## monoclinic ordered Ba0.5Sr1.5BiInS5 [Cm]
r2SCAN results
mean bond length at the Ba site for 8-fold coordination: 3.267 Å
mean bond length at the Sr site for 8-fold coordination: 3.194 Å